First-principles data

At the RPBE ΔSCF on r2SCAN+rVV10 geometries level, a surface Pt atom (bonded to 8 Pt, and to Al of the adsorbate; level with the adsorbate-free surface's top heavy atom; one of 3 alike) beside the adsorbed product of the step AlMe2* → AlMe* + Me* (earlier: AlMe3 monomer dissociates at its bond to Me) on bare (111)-oriented platinum surface (surface coverage 0.94 nm⁻²) (remark: its lab check passed, but had no case like this; one Me had left the Al atom beforehand, which the equation doesn't show; the program warned about the relaxation's electronic state; the product may have lower forms) shows a BE(Pt 4f7/2) relative to the Fermi edge with single-line experimental calibration of 70.75 eV and a Pt 4f7/2 core-level shift with respect to the substrate line of -0.31 eV.